| formula | symmetry | method | real permittivity ε′ at 633 nm | imaginary permittivity ε″ at 633 nm |
|---|---|---|---|---|
| ordered SrCu2Sn1.5Ge0.5 | #115 | r2SCAN | -7.9 | 8.6 |
| Mg2Rh2AgZn5 | #127 | r2SCAN | -11 | 15 |
| SrCa2SnO | P4/mmm | r2SCAN | 8.6 | 8.2 |
| Zr3CTe | #63 | r2SCAN | -1.2 | 18 |
| HfAgAu2 | #59 | r2SCAN | -2.7 | 16 |
| Sc3HfSi8 | #25 | r2SCAN | 1.4 | 23 |
| SrAgSi2 | #63 | r2SCAN | 0.64 | 13 |
| Au6GaSi | #2 | r2SCAN | -20 | 21 |
| Y6C3TeS2 | #12 | r2SCAN | 9.0 | 7.8 |
| MgCoRu2C | P4/mmm | r2SCAN | 4.1 | 20 |
| MgTi2Ir2 | #127 | r2SCAN | 11 | 23 |
| Sc3Ag2Sn4 | #12 | r2SCAN | 1.8 | 23 |
| Ba3Mg8Zn3 | #71 | r2SCAN | -12 | 15 |
| Re6CoPd | #187 | r2SCAN | 9.5 | 30 |
| Y8Si3Te4Se | #166 | r2SCAN+rVV10 | 5.7 | 11 |
| Rh2InP | #59 | r2SCAN | -0.22 | 15 |
| Ti4WGa3 | I4/mmm | r2SCAN | 8.8 | 28 |
| Th2CoC | Cmcm | r2SCAN | -1.5 | 23 |
| ordered Sc1.5Al0.5N | #194 | r2SCAN | -0.63 | 16 |
| SrIr4In8 | I4/mmm | r2SCAN | -1.7 | 7.7 |
| Ca2RuAl3 | P63/mmc | r2SCAN | 1.4 | 20 |
| Sc3Rh2Ge4 | C2/m | r2SCAN | 4.3 | 21 |
| Ba3In2Ge4 | #12 | r2SCAN | 8.6 | 13 |
| Ca2Ni6P5 | I4/mmm | r2SCAN | 1.4 | 11 |
| TbMgNi | #63 | r2SCAN | -9.7 | 21 |
| NbNiP2 | #62 | r2SCAN | 5.5 | 18 |
| Pd2Pt5In | #55 | r2SCAN | -15 | 22 |
| ZrIr | #11 | r2SCAN | 2.1 | 23 |
| Y4Ru3Pt | P4/mmm | r2SCAN | -3.4 | 12 |
| LuSc2Pd4Si4 | #71 | r2SCAN | 5.6 | 20 |
| Sc2AsTe | #160 | r2SCAN | 10 | 12 |
| Co2IrGa3 | P4/mmm | r2SCAN | 1.7 | 17 |